Fe₁₁Si₅ in Pm3̄m, Cu dopant on a Si site (site 2 of 3), 1 in 10; r2SCAN+rVV10 (remark: doubtful: the cells may be in different spin or electronic states, so their differences needn't come from the stated change); electron spin polarization in an energy window around EF: -34.66 %; cell spin magnetic moment: 43.61 μB
Ir₂Pt₁₉Rh₁₅ in P1̄, far pair; PET-OMat-S (machine-learned potential); pairwise interaction energy ΔE_int (positive = repulsive): 0.008 eV
PS₄Sc, ultrathin sheet; optPBE-vdW; ionisation energy: 6.68 eV
Si₄TiZr in P1̄, (010) surface, 5.0 Å film; DFT (r2SCAN); D(E) averaged from about 0.2 eV below to about 0.2 eV above EF: 0.404 states/eV per atom
V3N2 in R-3c, neutral N interstitial, 40-atom cell; hybrid DFT (HSE06); D(E) averaged from about 0.4 eV below to about 0.4 eV above EF: 0.458 states/eV per atom
Ru₃ScSn₂ in P3̄m1, neutral Sc on the Sn site (site 1 of 3), 36-atom cell; DFT (r2SCAN); average displacement of first-nearest-neighbor atoms away from the defect site: -0.005 Å; maximum host-atom displacement: 0.029 Å
CuGe₂La₂Pd in P6̄m2, (112̄0) surface, 6.4 Å film; DFT-PBEsol; D(E) averaged from about 0.2 eV below to about 0.2 eV above EF: 0.842 states/eV per atom
La₃NOS₂ in C2/m, (110) surface, 7.8 Å film; DFT (r2SCAN); calculated electronic band gap: 2.40 eV